| Compound | Space group | Functional | Result |
|---|---|---|---|
| K2Li2Mg3H10 | I4/mmm | r2SCAN | volume 11 Å³ per atom |
| Tl4TeO5 | P21 | HSE06 | calculated band gap 2.5 eV |
| CaBiO2Cl | P21/m | r²SCAN+rVV10 | volume 19 Å³ per atom |
| BaHgGe<sub>2</sub>Se<sub>6</sub> | P1 | r²SCAN+rVV10 | density 5.76 g/cm³; energy above competing phases 3 meV/atom; cohesive energy 3.49 eV/atom |